Task: estimate the HSE06 on r²SCAN geometries result for a Ga atom (bonded to 4 O; 3.63 Å from the defect) at interstitial H (charge +1; as a hydroxyl; nearest metals Zn at 2.5 Å, In at 2.6 Å, Ga at 3.0 Å, In at 3.0 Å and In at 3.2 Å) in non-crystalline InGaZnO₄ (remark: such values missed their lab check; a learned potential made the glass; includes a lasting rearrangement of the glass).
Answer: ⁷¹Ga NMR quadrupolar coupling parameter C_Q -21.8 MHz